a-InGaZnO4 (low density, 5.24 g/cc), Ga atom (bonded to 4 O; 3.13 Å from the defect) at interstitial H (charge -1; as H on metal; nearest metals In at 1.7 Å, Ga at 3.1 Å, Ga at 3.5 Å, Zn at 3.7 Å and Ga at 3.7 Å) by HSE06 on r2SCAN geometries (remark: such values missed their lab check; a learned potential made the glass; usually not the lowest form at this charge) → ⁷¹Ga quadrupole coupling C_Q (eQV_zz/h) 17.8 MHz